DFT results

With DFT-r2SCAN, we obtain for Sr$_3$In$_7$Ga$_2$ in Cmmm an interband part of Im ε(ω) at a photon energy of 0.5 eV of 92, an interband part of Im ε(ω) at a photon energy of 0.75 eV of 47, an interband part of Im ε(ω) at a photon energy of 1 eV of 31, an interband part of Im ε(ω) at a photon energy of 1.25 eV of 25, an interband part of Im ε(ω) at a photon energy of 1.5 eV of 26 and an interband part of Im ε(ω) at a photon energy of 2 eV of 24.